Calculated properties

Crystal, Symmetry, System, Theory, Result, measured
Co3NiSi8, Pm-3m, "neutral Co vacancy, 24-atom cell", PBEsol, average DOS within approximately ±0.4 eV of the Fermi level 0.273 states/eV per atom, -
Hg2PI, R3m, -, vdW-DF-cx, lowest optical phonon frequency at Γ (imaginary shown as negative) 28.05 1/cm, -
iron sulfide (FeS), -, "Au incorporated on the Fe sublattice (AuFe) in a sheet, 25% Au", PBEsol, average DOS within approximately ±0.4 eV of the Fermi level 0.776 states/eV per atom, -
ZnSiN2, P3m1, "neutral Si interstitial, 36-atom cell", PBE, largest displacement magnitude among host-lattice atoms 1.349 Å, -
Pb2MoWO8, I-4, -, WC, hole effective mass (harmonic mean over directions) 1.367 m₀, -
hexagonal Na3Sb, P6_3/mmc, "(0001) face, 19.1 Å film", PBEsol, ionization potential (IP) 2.81 eV, "Na3Sb (P63/mmc): ionisation energy = 3.1 eV (film, effective photoemission threshold of photocathode)"
δ-WN, P-6m2, "(11-20) surface, 11.4 Å film", PBEsol, average DOS within approximately ±0.2 eV of the Fermi level 0.508 states/eV per atom, -
cadmium zinc oxide (CdZnO2), P3m1, "neutral Cd vacancy (VCd), 36-atom cell", AM05, computed largest eigenvalue gap in the neighborhood of the Fermi level 0.256 eV; computed highest occupied to lowest unoccupied eigenvalue gap 0.000 eV, -